{"compound": "Ge2STe", "space_group": "Cm", "system": "(010) surface, 16.1 Å film", "method": "PBE", "surface energy [J/m²]": 0.22}
{"compound": "Ru2GeSi", "space_group": "P21", "system": "(100) surface, 14.4 Å film", "method": "PBE", "surface energy [J/m²]": 1.76}
{"compound": "wurtzite ZnS", "space_group": "P6_3mc, No. 186", "system": "(10-10) facet, t_film = 6.6 Å", "method": "r2SCAN", "surface energy [J/m²]": 0.48}
{"compound": "PtAl", "space_group": "P4/mmm, No. 123", "system": "(110) facet, t_film = 4.5 Å", "method": "PBEsol", "surface energy [J/m²]": 1.20}
{"compound": "wurtzite AlSb", "space_group": "P63mc", "system": "(11-20) surface, 13.0 Å film", "method": "r2SCAN", "surface energy [J/m²]": 0.59}
{"compound": "Ag3Sn", "space_group": "Pmmn, No. 59", "system": "(100) facet, t_film = 9.6 Å", "method": "revPBE", "remark": "doubtful: it includes the strain energy of another functional's geometry", "surface energy [J/m²]": 0.34}
{"compound": "hcp Rh", "space_group": "P6_3/mmc, No. 194", "system": "(10-11) facet, t_film = 10.4 Å", "method": "LDA", "remark": "doubtful: it includes the strain energy of another functional's geometry", "surface energy [J/m²]": 2.72}
{"compound": "NiAgIn4", "space_group": "I422, No. 97", "system": "(100) facet, t_film = 6.8 Å", "method": "SevenNet-0 (machine-learned potential)", "surface energy [J/m²]": 0.38}
{"compound": "zinc-blende CdO", "system": "(110) facet, t_film = 10.8 Å", "lab value": "CdO (Fm-3m): mean surface energy 0.5 J/m² (rough surface enthalpy from heat of dissolution of powder, heat of solution calorimetry)", "method": "r2SCAN", "surface energy [J/m²]": 0.91}
{"compound": "WMoGe2Si2", "space_group": "C2/m, No. 12", "system": "(100) facet, t_film = 12.1 Å", "method": "BLYP", "remark": "doubtful: it includes the strain energy of another functional's geometry", "surface energy [J/m²]": 1.05}
{"compound": "B20 NiSi", "space_group": "P213", "system": "(001) surface, 6.7 Å film", "method": "LDA", "remark": "doubtful: it includes the strain energy of another functional's geometry", "surface energy [J/m²]": 1.40}
{"compound": "Cu3Sn", "space_group": "P6_3/mmc, No. 194", "system": "(0001) facet, t_film = 6.4 Å", "method": "MACE-MPA-0 (machine-learned potential)", "surface energy [J/m²]": 0.82}
{"compound": "NbMo5", "space_group": "Cmmm, No. 65", "system": "(010) facet, t_film = 6.7 Å", "method": "PET-OMAD-S (machine-learned potential)", "surface energy [J/m²]": 3.10}
{"compound": "ZnGeN2", "space_group": "R-3m, No. 166", "system": "(10-10) facet, t_film = 4.3 Å", "method": "PBE", "surface energy [J/m²]": 1.13}
{"compound": "Sc2ZnAl", "space_group": "Fm-3m, No. 225", "system": "(110) facet, t_film = 7.1 Å", "method": "BLYP", "remark": "doubtful: it includes the strain energy of another functional's geometry", "surface energy [J/m²]": 1.09}
{"compound": "TiMo2", "space_group": "Fmmm, No. 69", "system": "(010) facet, t_film = 6.9 Å", "method": "PET-OMAD-S (machine-learned potential)", "surface energy [J/m²]": 2.59}
{"compound": "V2AlC MAX phase", "space_group": "P63/mmc", "system": "(11-20) surface, 5.8 Å film", "method": "PBEsol", "surface energy [J/m²]": 3.12}
{"compound": "matlockite-type PbFBr", "system": "(100) facet, t_film = 4.1 Å", "method": "AM05", "remark": "doubtful: it includes the strain energy of another functional's geometry", "surface energy [J/m²]": 0.09}
{"compound": "GeTiO4", "space_group": "P-42_1m, No. 113", "system": "(100) facet, t_film = 9.1 Å", "method": "LDA", "remark": "doubtful: it includes the strain energy of another functional's geometry", "surface energy [J/m²]": 1.16}
{"compound": "Heusler Ni2MnSn", "space_group": "Fm-3m, No. 225", "system": "(110) facet, t_film = 6.3 Å", "method": "MACE-MPA-0 (machine-learned potential)", "surface energy [J/m²]": 1.26}
{"compound": "wurtzite AlP", "system": "(10-10) facet, t_film = 16.7 Å", "method": "PET-MAD-S 1.6+D3(BJ) (machine-learned potential)", "surface energy [J/m²]": 1.05}
{"compound": "InSb", "system": "(110) facet, t_film = 9.1 Å", "method": "PBE", "remark": "doubtful: it includes the strain energy of another functional's geometry", "surface energy [J/m²]": 0.33}
{"compound": "Al4P2AsSb", "space_group": "R3m, No. 160", "system": "(11-20) facet, t_film = 8.1 Å", "method": "LDA", "remark": "doubtful: it includes the strain energy of another functional's geometry", "surface energy [J/m²]": 0.80}
{"compound": "δ-TiH2", "space_group": "Fm-3m", "system": "(110) surface, 10.8 Å film", "method": "WC", "remark": "doubtful: it includes the strain energy of another functional's geometry", "surface energy [J/m²]": 1.85}
{"compound": "Ga3AlN2P2", "space_group": "Cm, No. 8", "system": "(010) facet, t_film = 3.5 Å", "method": "r2SCAN", "surface energy [J/m²]": 0.67}
{"compound": "HfZrCN", "space_group": "P3m1, No. 156", "system": "(11-20) facet, t_film = 9.6 Å", "method": "PET-MAD-S 1.6 (machine-learned potential)", "surface energy [J/m²]": 2.97}
{"compound": "ScCd3", "space_group": "P6_3/mmc, No. 194", "system": "(0001) facet, t_film = 9.6 Å", "method": "WC", "remark": "doubtful: it includes the strain energy of another functional's geometry", "surface energy [J/m²]": 1.06}
{"compound": "MgZnSSe", "space_group": "P3m1, No. 156", "system": "(11-20) facet, t_film = 4.1 Å", "method": "PET-MAD-S 1.6 (machine-learned potential)", "surface energy [J/m²]": 0.45}
{"compound": "CdHgSSe", "space_group": "P3m1, No. 156", "system": "(11-20) facet, t_film = 6.5 Å", "method": "r²SCAN+SOC", "remark": "doubtful: it includes the strain energy of another functional's geometry", "surface energy [J/m²]": 0.29}
{"compound": "HfOS", "space_group": "P2_13, No. 198", "system": "(001) facet, t_film = 5.6 Å", "method": "LDA", "remark": "doubtful: it includes the strain energy of another functional's geometry", "surface energy [J/m²]": 1.58}
{"compound": "hexagonal CdTe", "system": "(10-10) facet, t_film = 15.9 Å", "method": "PBE+D3(BJ)", "remark": "doubtful: it includes the strain energy of another functional's geometry", "surface energy [J/m²]": 0.34}
{"compound": "InScO3", "space_group": "C2/m, No. 12", "system": "(100) facet, t_film = 11.5 Å", "method": "MACE-MPA-0 (machine-learned potential)", "surface energy [J/m²]": 0.88}